Simulation summary

Q: What does HSE06 at r2SCAN's lattice give for Si on Hf's site next to interstitial O in monoclinic HfO2 (P21/c) (charge 0, at a 4-fold site of O, C1 symmetry)?
A: The O-O bond distance at the defect site is 1.407 Å and the mean separation of the defect's silicon atom from 2 neighbouring oxygen atoms is 1.696 Å.

Q: What does HSE06 at r2SCAN's lattice give for interstitial O next to interstitial O in α-quartz SiO2 (P3221) (charge -2, C1 symmetry) (remark: further local modes may be missing)?
A: The O-O bond distance at the defect site is 1.442 Å.